{"formula": "Hf3CN2", "sg": "P-3m1", "case": "neutral Hf vacancy (next to 6 N), 24-atom cell, from the pure elements", "xc": "DFT (PBE)", "defect formation energy [eV]": 2.61}
{"formula": "TiSTe", "case": "neutral Ti antisite on the Te site in a sheet, biaxial strain ε_∥ = +1%, cell size 36 atoms, pure-element references", "xc": "DFT (PBE)", "defect formation energy [eV]": 2.58}
{"formula": "Hf₂SnS₆", "sg": "No. 164", "case": "neutral S vacancy defect (site 1 of 3), 36-atom supercell, elemental reference states", "xc": "DFT (LDA)", "remark": "doubtful: it includes the strain energy of another functional's geometry", "defect formation energy [eV]": 4.29}
{"formula": "GeSb₂Te₄", "case": "neutral Ge vacancy defect in a sheet, 28-atom supercell, elemental reference states", "xc": "DFT (PBEsol)", "defect formation energy [eV]": 1.46}
{"formula": "Ge₃Si₃N₈", "sg": "No. 174", "case": "neutral Ge vacancy defect, 42-atom supercell, elemental reference states", "xc": "DFT (PBEsol)", "remark": "doubtful", "defect formation energy [eV]": 9.38}
{"formula": "GeSi₂", "sg": "No. 164", "case": "neutral Ge vacancy defect, +1% biaxial strain in the (0001) plane (cubic {111}), 24-atom supercell, Si-rich conditions", "xc": "DFT (PBE)", "remark": "doubtful: it includes the strain energy of another functional's geometry", "defect formation energy [eV]": 2.96}
{"formula": "In₂Ga₂Se₃Te", "sg": "No. 156", "case": "neutral Se vacancy defect (site 1 of 3), 32-atom supercell, elemental reference states", "xc": "PET-OMat-S+D3(BJ) (machine-learned potential)", "defect formation energy [eV]": 2.24}
{"formula": "CdMg₄SeTe₄", "sg": "No. 166", "case": "neutral Li in an interstitial position, 30-atom supercell, elemental reference states", "xc": "DFT (PBEsol)", "defect formation energy [eV]": -0.82}